Relaxed structures from a DFT study of these cases:
- MoCl5 adsorbed on a full inhibitor layer of (dimethylamino)trimethylsilane (bound by SiMe3(NMe2) + H* → SiC3H9* + C2H7N; 3.4 per nm²) on Si(100)-(2×1), with one OH and one H on each dimer, and every OH on the same side of the row
- the reaction Si-H* + MoCl5 → Si-Cl* + MoHCl4 at a full inhibitor layer of (dimethylamino)trimethylsilane (bound by SiMe3(NMe2) + H* → SiC3H9* + C2H7N; 3.4 per nm²) on Si(100)-(2×1), with one OH and one H on each dimer, and every OH on the same side of the row
- the reaction O-[C3H9Si]* + MoCl5 → O-MoCl4* + [C3H9Si]Cl at a full inhibitor layer of (dimethylamino)trimethylsilane (bound by SiMe3(NMe2) + H* → SiC3H9* + C2H7N; 3.4 per nm²) on Si(100)-(2×1), with one OH and one H on each dimer, and every OH on the same side of the row
- MoCl5 adsorbed on a full inhibitor layer of (dimethylamino)trimethylsilane (bound by SiMe3(NMe2) + H* → SiC3H9* + C2H7N; 3.4 per nm²), less one molecule per cell, on Si(100)-(2×1), with one OH and one H on each dimer, and every OH on the same side of the row
- the reaction O-H* + MoCl5 → O-MoCl4* + HCl at a full inhibitor layer of (dimethylamino)trimethylsilane (bound by SiMe3(NMe2) + H* → SiC3H9* + C2H7N; 3.4 per nm²), less one molecule per cell, on Si(100)-(2×1), with one OH and one H on each dimer, and every OH on the same side of the row
- the reaction Si-H* + MoCl5 → Si-Cl* + MoHCl4 at a full inhibitor layer of (dimethylamino)trimethylsilane (bound by SiMe3(NMe2) + H* → SiC3H9* + C2H7N; 3.4 per nm²), less one molecule per cell, on Si(100)-(2×1), with one OH and one H on each dimer, and every OH on the same side of the row
- the reaction O-[C3H9Si]* + MoCl5 → O-MoCl4* + [C3H9Si]Cl at a full inhibitor layer of (dimethylamino)trimethylsilane (bound by SiMe3(NMe2) + H* → SiC3H9* + C2H7N; 3.4 per nm²), less one molecule per cell, on Si(100)-(2×1), with one OH and one H on each dimer, and every OH on the same side of the row

They can include metastable forms and reference structures, such as a clean host or a free molecule. Learned potentials proposed many of the starting structures, and made any amorphous part.

A slab (C12Cl5H56MoO4Si60, net moment 1 μB), relaxed in r2SCAN+rVV10 with the first 32 atoms held:
138
Lattice="10.8715 0 0 0 10.8715 0 0 0 30" pbc="T T F"
H 0.806 0.806 6.005
H 6.239 0.804 6
H 1.912 1.912 6.005
H 7.35 1.914 6
H 3.524 3.524 6.005
H 8.957 3.522 6
H 4.63 4.63 6.005
H 10.068 4.632 6
H 0.804 6.239 6
H 6.242 6.242 6.005
H 7.348 7.348 6.005
H 1.914 7.35 6
H 3.522 8.957 6
H 8.959 8.959 6.005
H 4.632 10.068 6
H 10.066 10.066 6.005
Si 0 0 6.928
Si 5.436 0 6.928
Si 2.718 2.718 6.928
Si 8.154 2.718 6.928
Si 0 5.436 6.928
Si 5.436 5.436 6.928
Si 2.718 8.154 6.928
Si 8.154 8.154 6.928
Si 4.077 1.359 8.287
Si 9.513 1.359 8.287
Si 1.359 4.077 8.287
Si 6.795 4.077 8.287
Si 4.077 6.795 8.287
Si 9.513 6.795 8.287
Si 1.359 9.513 8.287
Si 6.795 9.513 8.287
Si 8.129 0.024 9.641
Si 5.455 2.699 9.647
Si 10.852 2.737 9.639
Si 2.694 5.46 9.641
Si 0.02 8.134 9.646
Si 5.416 8.173 9.638
Si 8.177 5.412 9.657
Si 2.741 10.849 9.657
Si 1.351 1.366 10.93
Si 4.07 4.083 10.92
Si 6.788 6.803 10.927
Si 9.507 9.519 10.919
Si 6.797 1.358 11.075
Si 9.527 4.061 11.081
Si 1.361 6.792 11.076
Si 4.092 9.498 11.08
Si 10.859 0.004 12.249
Si 2.711 2.73 12.249
Si 5.425 5.441 12.245
Si 8.148 8.167 12.246
Si 8.172 2.693 12.485
Si 0.024 5.415 12.483
Si 2.737 8.131 12.482
Si 5.46 10.853 12.482
Si 4.011 1.41 13.686
Si 6.742 4.143 13.686
Si 9.445 6.846 13.684
Si 1.308 9.578 13.688
Si 9.572 1.261 13.775
Si 1.451 4.014 13.775
Si 4.14 6.703 13.768
Si 6.889 9.453 13.772
Si 2.208 0.511 14.903
Si 4.991 3.161 14.889
Si 7.64 5.949 14.9
Si 10.429 8.593 14.888
Si 0.518 2.192 14.975
Si 3.292 4.867 15.045
Si 5.956 7.637 14.971
Si 8.726 10.294 15.057
H 8.137 3.284 16.083
H 10.325 5.426 16.075
H 2.723 8.753 16.092
H 4.843 0.065 16.216
H 5.436 2.711 16.234
H 0.003 8.142 16.233
H 2.519 0.207 16.322
H 7.951 5.641 16.318
O 5.666 7.942 16.546
O 0.211 2.478 16.553
O 2.993 5.189 16.618
O 8.423 10.588 16.637
C 8.374 3.023 17.118
C 10.563 5.195 17.117
C 2.948 8.463 17.121
H 8.176 1.958 17.234
H 2.739 7.398 17.209
C 5.122 10.639 17.23
H 0.754 5.393 17.255
H 6.188 10.83 17.341
Si 10.135 3.437 17.529
Si 4.709 8.858 17.556
H 0.416 9.775 17.635
H 3.854 2.299 17.729
H 10.001 5.888 17.745
H 9.277 7.73 17.682
H 7.686 3.573 17.762
H 5.828 4.191 17.767
H 2.262 9.005 17.775
H 4.584 0.415 17.926
H 2.126 2.601 17.884
H 5.614 5.934 17.908
H 0.157 0.577 18.106
H 7.582 8 18.067
Si 3.464 4.685 18.151
Si 8.916 10.107 18.168
C 3.105 2.868 18.282
C 5.296 4.972 18.311
C 8.6 8.282 18.336
C 10.742 10.42 18.324
H 8.057 1.273 19.336
H 3.142 2.546 19.325
C 10.487 3.085 19.32
H 2.658 6.737 19.331
C 5.069 8.415 19.321
H 0.209 10.182 19.337
C 7.967 0.192 19.45
H 5.608 4.916 19.357
H 1.448 5.456 19.404
C 2.519 5.66 19.422
H 8.787 7.952 19.361
H 4.929 7.355 19.53
H 6.905 10.823 19.475
H 10.233 2.066 19.613
H 0.656 3.254 19.598
H 6.08 8.685 19.628
H 9.875 3.757 19.93
H 4.385 8.969 19.969
H 2.885 5.36 20.408
H 8.369 10.81 20.435
Cl 2.604 0.043 20.989
Cl 5.526 2.526 21.207
Cl 2.466 3.046 22.111
Mo 3.988 1.277 22.279
Cl 5.496 10.38 22.343
Cl 3.816 1.288 24.498

A slab (C12Cl5H56MoO4Si60, net moment 1 μB), relaxed in r2SCAN+rVV10 with the first 32 atoms held:
138
Lattice="10.8715 0 0 0 10.8715 0 0 0 30" pbc="T T F"
H 0.806 0.806 6.005
H 6.239 0.804 6
H 1.912 1.912 6.005
H 7.35 1.914 6
H 3.524 3.524 6.005
H 8.957 3.522 6
H 4.63 4.63 6.005
H 10.068 4.632 6
H 0.804 6.239 6
H 6.242 6.242 6.005
H 7.348 7.348 6.005
H 1.914 7.35 6
H 3.522 8.957 6
H 8.959 8.959 6.005
H 4.632 10.068 6
H 10.066 10.066 6.005
Si 0 0 6.928
Si 5.436 0 6.928
Si 2.718 2.718 6.928
Si 8.154 2.718 6.928
Si 0 5.436 6.928
Si 5.436 5.436 6.928
Si 2.718 8.154 6.928
Si 8.154 8.154 6.928
Si 4.077 1.359 8.287
Si 9.513 1.359 8.287
Si 1.359 4.077 8.287
Si 6.795 4.077 8.287
Si 4.077 6.795 8.287
Si 9.513 6.795 8.287
Si 1.359 9.513 8.287
Si 6.795 9.513 8.287
Si 8.129 0.024 9.644
Si 5.454 2.699 9.648
Si 10.852 2.738 9.64
Si 2.694 5.461 9.644
Si 0.019 8.134 9.648
Si 5.416 8.173 9.64
Si 8.177 5.414 9.658
Si 2.743 10.848 9.657
Si 1.354 1.367 10.928
Si 4.071 4.084 10.925
Si 6.788 6.803 10.932
Si 9.506 9.517 10.924
Si 6.795 1.357 11.077
Si 9.527 4.064 11.082
Si 1.36 6.793 11.078
Si 4.093 9.499 11.083
Si 10.865 0.003 12.245
Si 2.71 2.732 12.251
Si 5.427 5.442 12.253
Si 8.146 8.167 12.256
Si 8.171 2.697 12.483
Si 0.023 5.418 12.489
Si 2.739 8.131 12.486
Si 5.46 10.853 12.49
Si 4.008 1.412 13.69
Si 6.745 4.143 13.696
Si 9.444 6.845 13.695
Si 1.31 9.578 13.692
Si 9.578 1.269 13.76
Si 1.452 4.019 13.781
Si 4.141 6.706 13.776
Si 6.889 9.455 13.787
Si 2.202 0.516 14.907
Si 4.987 3.164 14.893
Si 7.639 5.949 14.916
Si 10.427 8.599 14.892
Si 0.513 2.2 14.98
Si 5.955 7.635 14.992
Si 8.737 10.314 15.048
Si 3.291 4.873 15.055
H 4.872 10.868 16.049
H 10.244 5.407 16.138
H 5.431 2.713 16.239
H 8.088 3.306 16.224
H 0 8.149 16.238
H 2.685 8.707 16.189
H 2.51 0.209 16.327
H 7.94 5.643 16.338
O 0.196 2.48 16.553
O 2.987 5.188 16.63
O 5.652 7.919 16.569
O 8.459 10.654 16.621
C 5.16 10.654 17.083
C 8.366 3.02 17.243
C 10.552 5.178 17.163
H 0.753 5.363 17.222
C 2.963 8.491 17.224
H 6.23 10.841 17.164
H 8.156 1.957 17.346
H 2.76 7.435 17.399
H 3.753 2.307 17.601
Si 10.147 3.414 17.583
H 5.839 4.393 17.552
Si 4.742 8.908 17.553
H 4.638 0.497 17.723
H 9.27 7.762 17.693
H 0.41 9.597 17.75
H 10.04 5.88 17.823
H 0.242 0.471 17.912
H 7.72 3.566 17.934
H 2.31 9.08 17.87
H 7.563 8.055 18.004
H 2.09 2.596 18.091
Si 3.475 4.678 18.155
H 5.593 6.003 18.214
Si 8.933 10.147 18.15
C 3.126 2.858 18.303
C 5.301 4.958 18.315
C 8.572 8.337 18.305
C 10.771 10.385 18.305
H 1.467 5.712 19.245
H 6.943 0.306 19.275
H 3.372 2.509 19.311
C 10.614 2.994 19.337
H 5.645 4.592 19.287
H 8.71 8.027 19.343
C 5.157 8.604 19.339
C 8.02 0.254 19.442
C 2.537 5.645 19.443
H 0.211 10.307 19.351
H 8.387 1.276 19.544
H 0.001 1.942 19.453
H 2.919 6.66 19.563
H 5.021 7.564 19.639
H 6.178 8.886 19.596
H 0.59 3.585 19.689
H 9.773 3.201 20.002
H 4.491 9.209 19.964
Cl 8.402 5.532 20.248
H 2.665 5.139 20.404
H 8.173 10.63 20.406
Cl 6.729 3.222 21.668
Mo 7.185 5.467 22.147
Cl 4.971 5.877 22.12
Cl 7.567 7.754 22.382
Cl 8.2 4.969 24.057

A slab (C12Cl5H56MoO4Si60, net moment 1 μB), relaxed in r2SCAN+rVV10 with the first 32 atoms held:
138
Lattice="10.8715 0 0 0 10.8715 0 0 0 30" pbc="T T F"
H 0.806 0.806 6.005
H 6.239 0.804 6
H 1.912 1.912 6.005
H 7.35 1.914 6
H 3.524 3.524 6.005
H 8.957 3.522 6
H 4.63 4.63 6.005
H 10.068 4.632 6
H 0.804 6.239 6
H 6.242 6.242 6.005
H 7.348 7.348 6.005
H 1.914 7.35 6
H 3.522 8.957 6
H 8.959 8.959 6.005
H 4.632 10.068 6
H 10.066 10.066 6.005
Si 0 0 6.928
Si 5.436 0 6.928
Si 2.718 2.718 6.928
Si 8.154 2.718 6.928
Si 0 5.436 6.928
Si 5.436 5.436 6.928
Si 2.718 8.154 6.928
Si 8.154 8.154 6.928
Si 4.077 1.359 8.287
Si 9.513 1.359 8.287
Si 1.359 4.077 8.287
Si 6.795 4.077 8.287
Si 4.077 6.795 8.287
Si 9.513 6.795 8.287
Si 1.359 9.513 8.287
Si 6.795 9.513 8.287
Si 8.129 0.025 9.641
Si 5.455 2.698 9.647
Si 10.852 2.737 9.639
Si 2.694 5.46 9.641
Si 0.02 8.133 9.646
Si 5.416 8.173 9.639
Si 8.177 5.412 9.657
Si 2.741 10.849 9.657
Si 1.351 1.367 10.93
Si 4.069 4.083 10.921
Si 6.788 6.802 10.928
Si 9.507 9.519 10.918
Si 6.797 1.358 11.076
Si 9.527 4.061 11.082
Si 1.361 6.792 11.076
Si 4.092 9.499 11.081
Si 10.858 0.005 12.247
Si 5.425 5.441 12.246
Si 8.149 8.167 12.245
Si 2.711 2.732 12.251
Si 8.172 2.694 12.485
Si 0.024 5.415 12.484
Si 2.736 8.131 12.481
Si 5.46 10.854 12.484
Si 4.012 1.413 13.688
Si 6.741 4.142 13.689
Si 9.446 6.847 13.683
Si 1.307 9.58 13.686
Si 9.571 1.261 13.774
Si 1.45 4.014 13.779
Si 4.14 6.704 13.767
Si 6.891 9.453 13.772
Si 2.209 0.511 14.902
Si 4.989 3.164 14.895
Si 7.643 5.948 14.9
Si 10.429 8.595 14.888
Si 0.518 2.189 14.977
Si 3.292 4.871 15.047
Si 5.959 7.635 14.97
Si 8.726 10.296 15.06
H 10.337 5.403 16.045
H 2.743 8.739 16.039
H 4.908 0.028 16.145
H 8.147 3.259 16.073
H 5.425 2.722 16.247
H 0.008 8.143 16.231
H 2.52 0.208 16.32
H 7.953 5.642 16.318
O 5.67 7.939 16.546
O 0.21 2.465 16.556
O 2.998 5.196 16.619
O 8.421 10.596 16.639
C 8.373 3.03 17.118
C 10.573 5.189 17.092
C 2.945 8.466 17.078
H 0.763 5.387 17.23
H 2.736 7.402 17.176
C 5.113 10.643 17.188
H 8.16 1.973 17.269
H 6.164 10.861 17.373
Si 10.138 3.437 17.525
Si 4.7 8.866 17.534
H 0.412 9.856 17.568
H 7.689 3.612 17.738
H 10.01 5.893 17.706
H 9.296 7.733 17.674
H 2.243 9.016 17.707
H 4.508 0.429 17.815
H 2.214 2.585 17.785
H 5.83 4.23 17.81
H 3.956 2.323 17.897
H 5.604 5.974 17.927
H 7.594 7.993 18.038
H 0.144 0.601 18.203
Si 3.46 4.709 18.16
Si 8.917 10.104 18.166
C 3.121 2.889 18.31
C 5.287 5.015 18.338
C 8.608 8.277 18.322
C 10.741 10.425 18.325
C 10.491 3.099 19.317
H 2.56 6.762 19.276
H 8.784 7.941 19.348
C 5.036 8.445 19.308
H 0.226 10.094 19.304
H 8.043 1.255 19.351
H 3.011 2.605 19.359
H 5.587 4.973 19.388
H 1.425 5.418 19.411
C 2.483 5.683 19.409
C 7.961 0.173 19.454
H 4.801 7.408 19.548
H 6.899 10.796 19.476
H 10.166 2.109 19.637
H 0.675 3.194 19.574
H 6.07 8.629 19.6
H 9.944 3.828 19.924
H 4.41 9.076 19.945
H 2.874 5.44 20.401
H 8.361 10.784 20.439
Cl 2.612 0.079 20.978
Cl 5.541 2.55 21.17
Cl 2.492 3.094 22.092
Mo 4.003 1.314 22.257
Cl 5.509 10.412 22.322
Cl 3.845 1.337 24.478

A slab (C9Cl5H48MoO4Si59, net moment 2 μB), relaxed in r2SCAN+rVV10 with the first 32 atoms held:
126
Lattice="10.8715 0 0 0 10.8715 0 0 0 30" pbc="T T F"
H 0.806 0.806 6.005
H 6.239 0.804 6
H 1.912 1.912 6.005
H 7.35 1.914 6
H 3.524 3.524 6.005
H 8.957 3.522 6
H 4.63 4.63 6.005
H 10.068 4.632 6
H 0.804 6.239 6
H 6.242 6.242 6.005
H 7.348 7.348 6.005
H 1.914 7.35 6
H 3.522 8.957 6
H 8.959 8.959 6.005
H 4.632 10.068 6
H 10.066 10.066 6.005
Si 0 0 6.928
Si 5.436 0 6.928
Si 2.718 2.718 6.928
Si 8.154 2.718 6.928
Si 0 5.436 6.928
Si 5.436 5.436 6.928
Si 2.718 8.154 6.928
Si 8.154 8.154 6.928
Si 4.077 1.359 8.287
Si 9.513 1.359 8.287
Si 1.359 4.077 8.287
Si 6.795 4.077 8.287
Si 4.077 6.795 8.287
Si 9.513 6.795 8.287
Si 1.359 9.513 8.287
Si 6.795 9.513 8.287
Si 10.85 2.738 9.644
Si 2.695 5.458 9.646
Si 5.417 8.176 9.644
Si 8.128 0.025 9.65
Si 5.457 2.695 9.651
Si 8.179 5.412 9.651
Si 0.015 8.137 9.65
Si 2.742 10.851 9.653
Si 1.354 1.363 10.927
Si 4.072 4.077 10.926
Si 6.798 6.802 10.922
Si 9.503 9.519 10.933
Si 6.794 1.356 11.091
Si 9.513 4.059 11.082
Si 1.358 6.794 11.073
Si 4.097 9.516 11.08
Si 5.447 5.434 12.237
Si 10.864 0.009 12.255
Si 2.714 2.717 12.255
Si 8.141 8.165 12.263
Si 8.162 2.698 12.511
Si 0.009 5.416 12.478
Si 2.74 8.146 12.468
Si 5.454 10.863 12.518
Si 4.009 1.431 13.734
Si 1.427 4.003 13.747
Si 6.724 4.141 13.727
Si 4.158 6.72 13.712
Si 9.439 6.837 13.696
Si 1.317 9.583 13.691
Si 9.582 1.271 13.784
Si 6.88 9.444 13.799
Si 2.205 0.503 14.939
Si 7.644 5.944 14.937
Si 10.44 8.587 14.886
Si 0.521 2.203 15.029
Si 4.951 3.206 14.962
Si 3.244 4.918 14.978
Si 5.94 7.616 15.018
Si 8.743 10.291 15.06
H 8.195 3.245 16.104
H 4.85 10.773 16.102
H 0.025 8.139 16.228
H 2.518 0.137 16.343
H 5.375 2.786 16.321
H 7.988 5.635 16.346
H 10.426 5.578 16.418
O 2.784 5.385 16.477
H 2.566 8.479 16.524
O 0.205 2.526 16.587
O 5.588 7.881 16.579
O 8.462 10.598 16.636
H 3.496 5.342 17.147
C 5.158 10.598 17.138
C 8.362 3.035 17.166
H 6.228 10.799 17.188
H 8.123 1.982 17.319
C 10.569 5.201 17.434
C 2.955 8.469 17.546
Si 10.123 3.414 17.635
H 7.644 3.634 17.732
H 0.747 5.355 17.694
H 9.341 7.714 17.652
Si 4.766 8.855 17.656
H 0.451 9.638 17.722
H 4.641 0.462 17.757
H 0.212 0.495 17.97
H 2.736 7.489 17.975
H 7.624 7.963 17.952
H 9.952 5.801 18.106
H 2.409 9.218 18.124
Cl 3.036 2.557 18.214
Si 8.953 10.078 18.157
Cl 5.217 5.007 18.321
C 8.625 8.251 18.274
C 10.78 10.376 18.313
H 6.928 0.073 19.344
H 8.76 7.899 19.301
C 8.01 0.162 19.443
H 8.255 1.223 19.434
C 10.478 2.953 19.398
C 5.29 8.51 19.403
H 0.235 10.266 19.351
H 10.457 1.884 19.603
H 5.123 7.459 19.646
H 6.328 8.75 19.623
H 0.58 3.328 19.718
Mo 4.032 3.634 19.929
H 9.721 3.426 20.033
H 4.663 9.111 20.07
H 8.281 10.646 20.43
Cl 6.047 2.936 20.643
Cl 2.999 5.478 20.68
Cl 2.942 2.268 21.443

A slab (C9Cl5H48MoO4Si59, net moment 2 μB), relaxed in r2SCAN+rVV10 with the first 32 atoms held:
126
Lattice="10.8715 0 0 0 10.8715 0 0 0 30" pbc="T T F"
H 0.806 0.806 6.005
H 6.239 0.804 6
H 1.912 1.912 6.005
H 7.35 1.914 6
H 3.524 3.524 6.005
H 8.957 3.522 6
H 4.63 4.63 6.005
H 10.068 4.632 6
H 0.804 6.239 6
H 6.242 6.242 6.005
H 7.348 7.348 6.005
H 1.914 7.35 6
H 3.522 8.957 6
H 8.959 8.959 6.005
H 4.632 10.068 6
H 10.066 10.066 6.005
Si 0 0 6.928
Si 5.436 0 6.928
Si 2.718 2.718 6.928
Si 8.154 2.718 6.928
Si 0 5.436 6.928
Si 5.436 5.436 6.928
Si 2.718 8.154 6.928
Si 8.154 8.154 6.928
Si 4.077 1.359 8.287
Si 9.513 1.359 8.287
Si 1.359 4.077 8.287
Si 6.795 4.077 8.287
Si 4.077 6.795 8.287
Si 9.513 6.795 8.287
Si 1.359 9.513 8.287
Si 6.795 9.513 8.287
Si 8.128 0.025 9.648
Si 5.457 2.695 9.65
Si 10.85 2.737 9.643
Si 2.695 5.458 9.644
Si 0.015 8.137 9.649
Si 5.417 8.176 9.642
Si 8.178 5.413 9.651
Si 2.742 10.851 9.652
Si 1.353 1.363 10.925
Si 4.072 4.078 10.923
Si 6.797 6.803 10.921
Si 9.503 9.52 10.93
Si 6.795 1.356 11.089
Si 9.513 4.058 11.08
Si 1.358 6.793 11.071
Si 4.097 9.515 11.079
Si 5.445 5.433 12.235
Si 10.864 0.008 12.253
Si 2.715 2.717 12.25
Si 8.142 8.165 12.26
Si 8.162 2.699 12.508
Si 0.008 5.416 12.474
Si 2.738 8.145 12.466
Si 5.454 10.863 12.514
Si 4.009 1.43 13.728
Si 1.428 4.002 13.742
Si 6.723 4.141 13.722
Si 4.155 6.719 13.712
Si 9.439 6.838 13.693
Si 1.315 9.581 13.69
Si 9.583 1.27 13.779
Si 6.88 9.443 13.794
Si 2.21 0.499 14.934
Si 7.646 5.941 14.93
Si 10.44 8.583 14.887
Si 0.526 2.198 15.021
Si 4.955 3.201 14.957
Si 3.246 4.911 14.977
Si 5.943 7.612 15.011
Si 8.745 10.288 15.057
H 8.209 3.247 16.04
H 4.869 10.761 16.079
H 0.018 8.139 16.232
H 2.526 0.135 16.337
H 5.376 2.782 16.318
H 10.474 5.537 16.296
H 7.985 5.636 16.341
O 2.787 5.369 16.478
H 2.572 8.502 16.493
O 0.211 2.525 16.579
O 5.596 7.878 16.574
O 8.465 10.599 16.633
C 8.362 3.035 17.103
C 5.163 10.595 17.121
H 8.137 1.979 17.249
H 3.498 5.312 17.15
H 6.232 10.795 17.186
C 10.553 5.217 17.339
C 2.956 8.462 17.516
Si 10.113 3.435 17.592
Si 4.765 8.854 17.642
H 4.639 0.465 17.726
H 7.628 3.622 17.661
H 0.707 5.405 17.661
H 0.462 9.747 17.651
H 9.436 7.751 17.773
H 9.881 5.838 17.933
H 2.745 7.466 17.909
H 7.695 7.974 17.928
H 0.206 0.578 18.017
H 2.398 9.184 18.116
Cl 3.011 2.531 18.211
Si 8.968 10.117 18.162
Cl 5.201 4.976 18.338
C 8.663 8.29 18.32
C 10.793 10.436 18.3
H 0.271 10.262 19.322
H 6.936 0.064 19.362
C 8.014 0.214 19.429
H 8.202 1.285 19.367
C 10.442 3.029 19.374
H 8.721 7.97 19.364
C 5.285 8.511 19.39
H 10.426 1.967 19.615
H 5.096 7.466 19.643
H 6.33 8.728 19.601
H 0.534 3.424 19.698
Mo 3.989 3.607 19.936
H 9.67 3.515 19.98
H 4.676 9.13 20.057
H 8.327 10.758 20.426
Cl 5.992 2.902 20.676
Cl 2.962 5.461 20.674
Cl 2.872 2.249 21.441

A slab (C9Cl5H48MoO4Si59, net moment 2 μB), relaxed in r2SCAN+rVV10 with the first 32 atoms held:
126
Lattice="10.8715 0 0 0 10.8715 0 0 0 30" pbc="T T F"
H 0.806 0.806 6.005
H 6.239 0.804 6
H 1.912 1.912 6.005
H 7.35 1.914 6
H 3.524 3.524 6.005
H 8.957 3.522 6
H 4.63 4.63 6.005
H 10.068 4.632 6
H 0.804 6.239 6
H 6.242 6.242 6.005
H 7.348 7.348 6.005
H 1.914 7.35 6
H 3.522 8.957 6
H 8.959 8.959 6.005
H 4.632 10.068 6
H 10.066 10.066 6.005
Si 0 0 6.928
Si 5.436 0 6.928
Si 2.718 2.718 6.928
Si 8.154 2.718 6.928
Si 0 5.436 6.928
Si 5.436 5.436 6.928
Si 2.718 8.154 6.928
Si 8.154 8.154 6.928
Si 4.077 1.359 8.287
Si 9.513 1.359 8.287
Si 1.359 4.077 8.287
Si 6.795 4.077 8.287
Si 4.077 6.795 8.287
Si 9.513 6.795 8.287
Si 1.359 9.513 8.287
Si 6.795 9.513 8.287
Si 8.128 0.025 9.648
Si 5.456 2.695 9.65
Si 10.85 2.737 9.642
Si 2.695 5.457 9.644
Si 0.015 8.137 9.649
Si 5.417 8.176 9.642
Si 8.179 5.412 9.65
Si 2.741 10.851 9.651
Si 1.354 1.364 10.925
Si 4.071 4.077 10.924
Si 6.797 6.803 10.92
Si 9.502 9.519 10.93
Si 6.794 1.355 11.089
Si 9.513 4.058 11.08
Si 1.358 6.793 11.072
Si 4.097 9.515 11.078
Si 5.446 5.433 12.233
Si 10.864 0.008 12.251
Si 2.713 2.718 12.253
Si 8.141 8.165 12.26
Si 8.161 2.699 12.506
Si 0.008 5.416 12.475
Si 2.738 8.146 12.466
Si 5.452 10.863 12.515
Si 4.008 1.432 13.73
Si 1.426 4.003 13.747
Si 6.723 4.141 13.722
Si 4.156 6.718 13.709
Si 9.439 6.839 13.693
Si 1.316 9.583 13.689
Si 9.581 1.269 13.775
Si 6.878 9.442 13.795
Si 2.207 0.502 14.936
Si 7.648 5.939 14.932
Si 10.442 8.585 14.885
Si 0.521 2.197 15.024
Si 4.955 3.202 14.958
Si 3.25 4.911 14.979
Si 5.943 7.607 15.013
Si 8.746 10.288 15.055
H 4.867 10.736 16.042
H 8.198 3.244 16.061
H 0.025 8.14 16.228
H 2.519 0.137 16.339
H 5.376 2.789 16.319
H 10.476 5.54 16.334
H 7.99 5.633 16.341
O 2.799 5.373 16.481
H 2.57 8.485 16.461
O 0.199 2.517 16.582
O 5.587 7.864 16.576
O 8.465 10.603 16.629
C 8.355 3.037 17.125
C 5.159 10.585 17.085
H 6.23 10.78 17.148
H 3.508 5.309 17.155
H 8.122 1.984 17.278
C 10.566 5.204 17.371
C 2.941 8.469 17.489
Si 10.11 3.424 17.608
Si 4.75 8.853 17.628
H 4.639 0.467 17.678
H 7.626 3.632 17.682
H 0.729 5.371 17.677
H 9.34 7.733 17.65
H 0.445 9.702 17.689
H 2.718 7.485 17.905
H 0.194 0.539 18.031
H 9.917 5.83 17.984
H 7.624 7.976 17.959
H 2.382 9.211 18.062
Cl 3.026 2.528 18.208
Si 8.946 10.094 18.158
C 8.625 8.266 18.278
C 10.771 10.402 18.321
Cl 5.204 4.98 18.366
H 6.902 0.05 19.327
H 8.767 7.913 19.303
C 7.98 0.177 19.425
H 8.19 1.246 19.392
C 10.444 2.993 19.383
C 5.246 8.529 19.387
H 0.231 10.238 19.351
H 10.361 1.934 19.619
H 6.296 8.711 19.606
H 0.566 3.321 19.693
H 5.015 7.498 19.66
Mo 3.997 3.593 19.948
H 9.716 3.527 20.002
H 4.655 9.186 20.033
H 8.261 10.695 20.421
Cl 5.999 2.895 20.696
Cl 2.962 5.436 20.704
Cl 2.875 2.219 21.435
